Simulation summary

1. scandium gallium nitride (Sc3Ga2N5) [R-3m, rhombohedral]: PET-OMat-S (machine-learned potential) formation energy -1.17 eV per atom
2. Ni2In-type Mg2Sn: revTPSS formation energy -0.17 eV per atom; vs lab value: Mg2Sn (Fm-3m): formation enthalpy -76.57 kJ/mol
3. iron cobalt phosphide (FeCoP) [Pnma, orthorhombic]: DFT (PBE) formation energy -0.56 eV per atom
4. indium bismuth selenide (In2BiSe4) [P4/nnc, tetragonal]: DFT (PBEsol) formation energy -0.45 eV per atom